Computed values

According to r2SCAN+rVV10, the band of the symmetric Ge-O stretch of OH bonded to Ge (one mode per cell) at the reacting site before the step Ge-O-H* + Hf(NMe2)4 → Ge-O-Hf(NMe2)3* + HNMe2 (earlier: GeCl4 binds at O-H and loses Cl as HCl, then H2O replaces the grafted group's Cl with OH, releasing HCl (three times)) on SiO2(101) (α-cristobalite, 4.9 single silanols/nm²) (cell area 1.6 nm²) (remark: not checked against measurements; less sure, as it couples to atoms that were held) has an infrared intensity per cell for polarization perpendicular to the surface of 4.2 km/mol.